DFT results

DFT-HSE06 gives a neutral C vacancy (next to 3 Si and 1 Sn) in Sn2Si5C2Ge5 in P1 (28-atom cell) an electronic DOS in a window of about ±0.4 eV centered on the Fermi energy of 0.148 states/eV per atom. HSE06+D3(BJ) predicts that Sb on the Te site (site 2 of 3) in HfZrSeTe3 in Cm (1 in every 18 substituted) has an electronic DOS in a window of about ±0.4 eV centered on the Fermi energy of 0.141 states/eV per atom. DFT-PBEsol gives a neutral Al vacancy defect in Ti4AlSiN2 in P-6m2 (32-site supercell) an electronic DOS in a window of about ±0.4 eV centered on the Fermi energy of 0.552 states/eV per atom. DFT-HSE06 gives Ge on the Si site in HfRu2Si2 in I4/mmm (1 in every 10 substituted) an electronic DOS in a window of about ±0.4 eV centered on the Fermi energy of 0.261 states/eV per atom. DFT-PBEsol predicts that In on the Sn site in ZrIrSn in P-62c (1 in every 12 substituted) has an electronic DOS in a window of about ±0.4 eV centered on the Fermi energy of 0.387 states/eV per atom. DFT-r2SCAN gives O on the C site in Ta3CN2 in P-6m2 (1 in every 8 substituted) an electronic DOS in a window of about ±0.4 eV centered on the Fermi energy of 0.320 states/eV per atom. r²SCAN+SOC gives Zn on the Cu site in Sc4IrCu2Al in R-3m (1 in every 8 substituted) an electronic DOS in a window of about ±0.4 eV centered on the Fermi energy of 0.559 states/eV per atom. HISS gives a neutral Ga-on-La antisite in La2Ni4InGa3 in P-4m2 (30-atom cell) an electronic DOS in a window of about ±0.4 eV centered on the Fermi energy of 0.479 states/eV per atom. EV93 predicts that Ga substituting for Ge (next to 4 Co, 1 Pd and 4 Pt) in PdPtCo2Ge2 in P4mm (1 in 8) has an electronic DOS in a window of about ±0.4 eV centered on the Fermi energy of 0.825 states/eV per atom, a spin polarisation of the electronic states near the Fermi level of -62.36 %, a net spin magnetic moment per cell of 6.775 μ_B and a highest spin magnetic moment among all atomic sites of 1.206 μ_B. DFT-PBEsol gives Nb4AuSiC2 in P-6m2 an electronic DOS in a window of about ±0.4 eV centered on the Fermi energy of 0.500 states/eV per atom. DFT-r2SCAN gives Ag on the Cu site (site 1 of 2) in Hf2Cu3Ga in Fmmm (Ag doping level: 5.56%) (remark: doubtful: the cells may differ in a second way, such as a distortion that only some of them made, so their differences needn't come from the stated change) an electronic DOS in a window of about ±0.4 eV centered on the Fermi energy of 0.641 states/eV per atom. DFT-PBEsol gives Fe3PtAl4 in P4/mmm an electronic DOS in a window of about ±0.4 eV centered on the Fermi energy of 0.794 states/eV per atom, a spin polarisation of the electronic states near the Fermi level of -39.17 % and a highest spin magnetic moment among all atomic sites of 0.569 μ_B.